Compound & Space group & Method & Result \\
\hline
ZrAuZn3 & P21/m & r2SCAN & mean Bader charge on zirconium atoms 1.48 e; mean Bader charge on gold atoms -0.92 e; mean Bader charge on zinc atoms -0.19 e \\
tetragonal ZrRhIrGa & I4̄m2, no. 119 & r2SCAN & mean Bader charge on zirconium atoms 1.75 e; mean Bader charge on rhodium atoms -0.79 e; mean Bader charge on iridium atoms -1.35 e; mean Bader charge on gallium atoms 0.39 e \\
tetragonal CrRu₄Ga₃ & I4/mmm, no. 139 & r2SCAN & mean Bader charge on chromium atoms 0.95 e; mean Bader charge on ruthenium atoms -0.60 e; mean Bader charge on gallium atoms 0.49 e \\
Na3Tl3CdCl8 & R-3m & r2SCAN+rVV10 & mean Bader charge on sodium atoms 0.88 e; mean Bader charge on thallium atoms 0.73 e; mean Bader charge on cadmium atoms 1.21 e; mean Bader charge on chlorine atoms -0.76 e \\
RbAcCoO4 & P21/m & r2SCAN+U & mean Bader charge on rubidium atoms 0.87 e; mean Bader charge on cobalt atoms 1.64 e; mean Bader charge on actinium atoms 2.29 e; mean Bader charge on oxygen atoms -1.20 e \\
tetragonal YPt₈ & I4/mmm, no. 139 & r2SCAN & mean Bader charge on yttrium atoms 1.78 e; mean Bader charge on platinum atoms -0.22 e \\
rhombohedral Li₂TlBiCl₆ & R3̄, no. 148 & r2SCAN+rVV10 & mean Bader charge on lithium atoms 0.91 e; mean Bader charge on thallium atoms 0.80 e; mean Bader charge on bismuth atoms 1.75 e; mean Bader charge on chlorine atoms -0.73 e \\
CrB-type TaB & - & r2SCAN & mean Bader charge on tantalum atoms 1.14 e; mean Bader charge on boron atoms -1.14 e \\
SrAg9Sn2 & R-3m & r2SCAN & mean Bader charge on strontium atoms 1.44 e; mean Bader charge on silver atoms -0.18 e; mean Bader charge on tin atoms 0.10 e \\
orthorhombic LiCd₂MoF₈ & Cmmm, no. 65 & r2SCAN+U & mean Bader charge on lithium atoms 0.93 e; mean Bader charge on cadmium atoms 1.52 e; mean Bader charge on molybdenum atoms 2.18 e; mean Bader charge on fluorine atoms -0.77 e \\
monoclinic Ca₈NiAu₂ & C2/m, no. 12 & r2SCAN & mean Bader charge on calcium atoms 1.14 e; mean Bader charge on nickel atoms -3.32 e; mean Bader charge on gold atoms -2.89 e \\
orthorhombic SrIr₃Si₂ & Imma, no. 74 & r2SCAN & mean Bader charge on strontium atoms 1.41 e; mean Bader charge on iridium atoms -1.19 e; mean Bader charge on silicon atoms 1.08 e \\